First-principles data

TiSnSe3 in P21/m was studied in r2SCAN+rVV10, where its interband ε2 (0.5 eV) equals 6.8, its interband ε2 (0.75 eV) equals 17, its interband ε2 (1 eV) equals 18, its interband ε2 (1.25 eV) equals 17, its interband ε2 (1.5 eV) equals 13 and its interband ε2 (2 eV) equals 7.0.
Within DFT-r2SCAN, Ni2SrGeAs in I4mm, tetragonal is found to have an interband ε2 (0.5 eV) of 32, an interband ε2 (0.75 eV) of 24, an interband ε2 (1 eV) of 13, an interband ε2 (1.25 eV) of 11, an interband ε2 (1.5 eV) of 16 and an interband ε2 (2 eV) of 15.
Within DFT-r2SCAN, Zn5PdMg6 in P2/m, monoclinic is found to have an interband ε2 (0.5 eV) of 133, an interband ε2 (0.75 eV) of 80, an interband ε2 (1 eV) of 55, an interband ε2 (1.25 eV) of 50, an interband ε2 (1.5 eV) of 33 and an interband ε2 (2 eV) of 14.
La2RhPdAs2O2 in P-4m2 was studied in DFT-r2SCAN, where its interband ε2 (0.5 eV) equals 13, its interband ε2 (0.75 eV) equals 12, its interband ε2 (1 eV) equals 5.4, its interband ε2 (1.25 eV) equals 1.7, its interband ε2 (1.5 eV) equals 0.55 and its interband ε2 (2 eV) equals 3.9.
Within DFT-r2SCAN, PtNiY in P-62m, hexagonal is found to have an interband ε2 (3 eV) of 13 and an interband ε2 (5 eV) of 7.4.
Mg4Pt2AgAu in R-3m was studied in DFT-r2SCAN, where its interband ε2 (0.5 eV) equals 89, its interband ε2 (0.75 eV) equals 40, its interband ε2 (1 eV) equals 28, its interband ε2 (1.25 eV) equals 22, its interband ε2 (1.5 eV) equals 15 and its interband ε2 (2 eV) equals 14.
Within DFT-r2SCAN, GaAg2La3 in P4/mmm, tetragonal is found to have an interband ε2 (0.5 eV) of 49, an interband ε2 (0.75 eV) of 46, an interband ε2 (1 eV) of 35, an interband ε2 (1.25 eV) of 35, an interband ε2 (1.5 eV) of 25 and an interband ε2 (2 eV) of 15.
Within DFT-r2SCAN, PtIrRh in I4mm, tetragonal is found to have an interband ε2 (3 eV) of 16 and an interband ε2 (5 eV) of 4.3.